DFT results

According to DFT-r2SCAN, Sc2Ir3Sn2 (space group R3m, No. 160) has a bulk modulus of 164 GPa.